First-principles data

TPSS gives ordered Ti₅Ta₀.₅Nb₀.₅ (C2/m, monoclinic) a DOS near EF (about ±0.4 eV) of 1.578 states/eV per atom.

r2SCAN+D3(BJ)-ATM predicts that ScRh₆Ga₅ (C2/m, monoclinic) has a DOS near EF (about ±0.4 eV) of 0.355 states/eV per atom.

r2SCAN+rVV10 predicts that Rb substituting for Sr (site 2 of 2) in Sr3Ti2RuO9 (P-3m1) (1 in 6) has a DOS near EF (about ±0.4 eV) of 0.124 states/eV per atom, a spin polarization near the Fermi level of -98.03 %, a M_tot per cell of 5 μB and a maximum spin magnetic moment on a single atom of 1.551 μB.

DFT (PBEsol) gives Fe₂Co₃ (I4/mmm, tetragonal) a DOS near EF (about ±0.4 eV) of 0.841 states/eV per atom, a spin polarization near the Fermi level of -58.63 % and a maximum spin magnetic moment on a single atom of 2.701 μB.

DFT (r2SCAN) gives the point defect Pd_{Mo} in α-molybdenum diboride (P6/mmm, hexagonal) (4.17% Pd substitution) a DOS near EF (about ±0.4 eV) of 0.407 states/eV per atom.

DFT (LDA) gives SrCaSiGeN2 (Pm) a DOS near EF (about ±0.4 eV) of 0.190 states/eV per atom.

hybrid DFT (HSE06) predicts that Cd substituting for Sn in A15 Mo3Sn (Pm-3n) (1 in 8) has a DOS near EF (about ±0.4 eV) of 0.461 states/eV per atom.

DFT (r2SCAN) gives La₃Ag₂Al₇ (R-3m, rhombohedral) a DOS near EF (about ±0.4 eV) of 0.388 states/eV per atom.

DFT (r2SCAN) predicts that the neutral point defect V_{La} in MgLa₃O (Pm-3m, cubic) (40-atom supercell) has a DOS near EF (about ±0.4 eV) of 0.851 states/eV per atom.

TASK gives FeNi₇ (P4/mmm, tetragonal) a DOS near EF (about ±0.4 eV) of 0.990 states/eV per atom, a spin polarization near the Fermi level of -74.18 % and a maximum spin magnetic moment on a single atom of 3.259 μB.

r2SCAN+D3(BJ) predicts that Y2IrPt3Al4 (P-4m2) has a DOS near EF (about ±0.4 eV) of 0.506 states/eV per atom.

optB88-vdW predicts that the neutral point defect V_{Zn} (site 1 of 3) in LaZn₄ (Cmcm, orthorhombic) (30-atom supercell) has a DOS near EF (about ±0.4 eV) of 0.648 states/eV per atom.

hybrid DFT (HSE06) gives Y₄SnSbSe₂ (P2/m, monoclinic) a DOS near EF (about ±0.4 eV) of 0.242 states/eV per atom, a Hill shear modulus of 41.89 GPa, a Young's modulus (Voigt–Reuss–Hill average) of 103.8 GPa, a Poisson's ratio (Voigt–Reuss–Hill average) of 0.239, a longitudinal wave speed cL in a polycrystal of 4.589 km/s and a speed of sound (shear waves, polycrystal) of 2.686 km/s.

DFT (PBEsol) gives a neutral Cr-on-Al antisite in Cr6AlP (Pm-3) (32-atom cell) a DOS near EF (about ±0.4 eV) of 0.776 states/eV per atom.

N12 gives the point defect Fe_{Ru} (site 3 of 3) in Ru₃Rh₂Co₅ (P3m1, trigonal) (16.7% Fe substitution) (remark: doubtful) a DOS near EF (about ±0.4 eV) of 1.298 states/eV per atom, a spin polarization near the Fermi level of -11.66 %, a M_tot per cell of 12.51 μB and a maximum spin magnetic moment on a single atom of 2.471 μB.

DFT (r2SCAN) predicts that the neutral point defect V_{Te} in YAsTe (P4/nmm, tetragonal) (48-atom supercell) has a DOS near EF (about ±0.4 eV) of 0.220 states/eV per atom.

BEEF-vdW predicts that the point defect Hf_{Ta} in TaNi₅ (Cmmm, orthorhombic) (1 of 6 replaced) has a DOS near EF (about ±0.4 eV) of 0.902 states/eV per atom.

DFT (r2SCAN) gives La₂Pt₄AlGe₃ (P-4m2, tetragonal) a DOS near EF (about ±0.4 eV) of 0.519 states/eV per atom.

r2SCAN+D3(BJ) predicts that the point defect Sn_{Sb} (site 1 of 3) in hexagonal Sb₂Te (P-3m1, trigonal) (1 of 24 replaced) has a DOS near EF (about ±0.4 eV) of 0.163 states/eV per atom.

r2SCAN+rVV10 gives Ti3VC2P2 (P3m1) a DOS near EF (about ±0.4 eV) of 0.434 states/eV per atom.

DFT (r2SCAN) gives Ca4Mn5CuNi2As8 (Fmm2) a DOS near EF (about ±0.4 eV) of 0.345 states/eV per atom, a spin polarization near the Fermi level of 7.63 %, a maximum spin magnetic moment on a single atom of 4.026 μB and an energy of mixing ΔE_mix (reference states: Ca₂Cu₃NiAs₄ and Ca₂Mn₃NiAs₄, both in space group P-4m2) of -8.296 meV atom⁻¹.

optB88-vdW predicts that the neutral point defect Cᵢ in Mg₃Y₃IrAgCu (P3, trigonal) (27-atom supercell) has a DOS near EF (about ±0.4 eV) of 0.688 states/eV per atom.

DFT (PBEsol) gives the point defect Si_{Ga} in Hf₂TiGa₂ (P4/mbm, tetragonal) (1 of 12 replaced) a DOS near EF (about ±0.4 eV) of 0.979 states/eV per atom.

DFT (PBEsol) gives the point defect Cu_{Ir} in V₂Ru₃Ir₃ (P-6m2, hexagonal) (1 of 9 replaced) a DOS near EF (about ±0.4 eV) of 1.000 states/eV per atom.